First-principles data

Pd4SiP (I41/amd), (110) surface, 6.0 Å film by DFT (PBEsol) => vacuum work function 4.7 eV
tetragonal HfTiTaPd(110) surface (P4mm), film 11.4 angstroms in thickness by HISS => vacuum work function 4.1 eV
monoclinic Au8Ag3(100) surface (C2/m), film 8.8 angstroms in thickness by DFT (PBEsol) => vacuum work function 5.0 eV
cubic BaCaZnIn (F-43m), Hf dopant on a Ca site, substitution level 1/8 by r2SCAN meta-GGA (remark: doubtful) => substitution energy 1.4 eV